Ba replacing Zr in monoclinic O2Zr [P2_1/c, monoclinic] (charge -1, spin 1/2, about C1 symmetry, nucleus: Zr with 7 O at 2.01 to 2.74 Å, 2.74 Å from the atom with the most spin) was studied in DFT-HSE06 (remark: this charge is never the stable one), where its quadrupole coupling eQVzz/h of ⁹¹Zr equals 30.4 MHz, its field-gradient asymmetry η equals 0.78, its net spin on the atom (in its Voronoi cell) equals -0.012 electrons, its net s spin on the atom (in its PAW sphere) equals -0.002 electrons, its net p spin on the atom (in its PAW sphere) equals -0.001 electrons and its net d spin on the atom (in its PAW sphere) equals -0.009 electrons. Within harmonic transition-state theory on optB88-vdW//rev-vdW-DF2, CH2CCHCCH* → CH2CCHCC* + H* on the Al-terminated NiAl(100) surface (remark: the same calculation in rev-vdW-DF2 missed its lab check on barriers) is found to have a log10 of the forward rate constant in s⁻¹ (200 °C) of 0.7, a log10 of the forward rate constant in s⁻¹ (300 °C) of 3.0, a log10 of the forward rate constant in s⁻¹ (400 °C) of 4.5, a log10 of the backward rate constant in s⁻¹ (300 °C, per site at unit coverages) of 5.3 and a log10 of the reaction probability per collision from the gas (300 °C) of 0.0. The band of the rock of NH2 bonded to Si (the lower in wavenumber of 2 such; one mode per cell) at the reacting site after the step N-MoF5* + NH3 → N-MoF4(NH2)* + HF (earlier: MoF6 binds at N-H and loses F as HF; one surface proton had also moved) on β-Si3N4(0001) with 6.0 NH2 and 6.0 NH per nm² (1.5 nm² cell) was studied in r²SCAN+rVV10 (remark: not checked against measurements; the product may have lower forms), where its infrared intensity (per cell, field normal to the surface) equals 0.4 km/mol. Within rev-vdW-DF2//r²SCAN+rVV10, the etch step I2(g) → I (on a further Si) + I (on a further Si), with the surface's Si-Si parted, and Si-H formed (the first reaction of I2 near the Si-Si back bond of (*Si)(*SiH)2SiI) on Si(110), with one H on each top Si atom (1.25 nm² cell) (remark: not checked against measurements) is found to have an adsorption energy before reaction (negative if bound) of -0.50 eV and a reaction energy (from the separated reactants to the product) of 0.68 eV. Within DFT-PBEsol, antipolar orthorhombic (Pbca) Hf0.5Zr0.5O2 doped with 3.12 cat.% Ba, charge-compensated by oxygen vacancies on 1.56% of the O sites (in-plane lattice fixed to the polar phase's (111) plane at +3% biaxial strain, most stable orientation of this phase, one Zr16Hf15BaO63 special quasirandom structure) (remark: not checked against measurements) is found to have a calculated band gap (counting any defect levels) of 3.71 eV. Within DFT-r2SCAN, Hf replacing Y paired with Ge replacing Y in cubic O3Y2 [Ia-3, cubic] (net charge 0, on 6-fold Y (Y–O distance 2.28 Å) and 6-fold Y (Y–O distances 2.25 to 2.33 Å) sites) is found to have a Bader charge of Y (one atom 4.5 Å from the defect's centre) of 2.20 e, a Bader charge of Y (one atom 4.6 Å from the defect's centre) of 2.19 e and a Bader charge of Y (one atom 5.2 Å from the defect's centre) of 2.20 e. Pt at an interstitial site in GaN (charge +3, spin 1/2, about C1 symmetry, nucleus: Ga with 4 N at 1.89 to 1.99 Å and 1 Ga at 2.73 Å, 3.94 Å from the atom with the most spin) was studied in PBEsol on HSE06 geometries (remark: this charge is never the stable one; the sign means little, as η is near 1), where its quadrupole coupling eQVzz/h of ⁶⁹Ga equals -29.9 MHz. RuSi [Pm-3m, cubic] (stretched along [100] with all other stress components relaxed to a constant 2 GPa hydrostatic tension, stress and strain in excess of their hydrostatic values) was studied in DFT-r2SCAN, where its true tensile stress (at 1% tensile strain) equals 4.53 GPa, its true tensile stress (at 2.5% tensile strain) equals 10.8 GPa, its true tensile stress (at 5% tensile strain) equals 20.0 GPa and its true tensile stress (at 7.5% tensile strain) equals 26.2 GPa.